We ran HISS on a dangling bond of Ge3≡Ge• type near the Ge(001)/SiO2 interface (1.1 Å into the Ge from interface 2, total charge 0, reaction: Ge• + H2O → Ge-OH + H) (remark: one path at one site in one model; the released atom ends up bonded, not free; not checked against measurements) and found that its energy of the initial state relative to the neutral dangling bond alone and H2O in the gas is -0.31 eV and its energy of the final state relative to the neutral dangling bond alone and H2O in the gas is 0.82 eV.